LAK + Landauer transport run on the Σ85 (13 1 0)[001] symmetric tilt grain boundary in bcc W (remark: the same calculation in r2SCAN missed its lab check) finished: resistance–area product (RA) = 0.459 fΩ m², mean electron reflectance = 26.4 %, conductance per area from the Landauer formula = 0.5758 ×10¹⁵ S/m²